1. beryllium diphosphide (space group C2/c): r2SCAN+rVV10 E_form -0.40 eV atom⁻¹
2. La2Ni5Cu12 (space group R-3m): DFT-r2SCAN E_form -0.11 eV atom⁻¹
3. O2PdRh delafossite: DFT-HSE06 E_form -0.75 eV atom⁻¹
4. Cl5DyK2 (space group Pnma): r2SCAN+rVV10 E_form -2.58 eV atom⁻¹
5. Tl4PbTe3 (space group I4/mcm): r2SCANh E_form -0.43 eV atom⁻¹
6. Ag5Sr2Zn5 (space group Pmmm): DFT-r2SCAN E_form -0.21 eV atom⁻¹
7. Ni6GaSi (space group Fm-3m): DFT-r2SCAN E_form -0.35 eV atom⁻¹
8. NbO4Sr2 (space group I4/mmm): DFT-r2SCAN E_form -3.04 eV atom⁻¹
9. In2TiZr9 (space group P4/mmm): DFT-r2SCAN E_form -0.17 eV atom⁻¹
10. MnSiTb (space group Pnma): DFT-r2SCAN E_form -0.66 eV atom⁻¹
11. lanthanum phosphate (space group P21/c): DFT-r2SCAN E_form -3.30 eV atom⁻¹; vs experiment: formation enthalpy -1912.5 kJ/mol (monoclinic, 298 K)
12. magnesium indium telluride (space group I-4): DFT-r2SCAN E_form -0.64 eV atom⁻¹